Calculated properties

Task: estimate the HSE06 hybrid DFT result for BiInO3 [Pnma].
Answer: energy of formation -1.31 eV per atom

Task: estimate the PBEsol+D3(BJ) result for In4SeS [C2/m] (remark: doubtful: it includes the strain energy of another functional's geometry).
Answer: energy of formation -0.30 eV per atom

Q: What does MACE-MPA-0+D3(BJ) (machine-learned potential) give for K2SiP2 [Ibam]?
A: The energy of formation is -0.52 eV per atom.

Task: estimate the HSE06 hybrid DFT result for In2Ga3As3Sb2 [Imm2] (remark: doubtful: it includes the strain energy of another functional's geometry).
Answer: energy of formation -0.31 eV per atom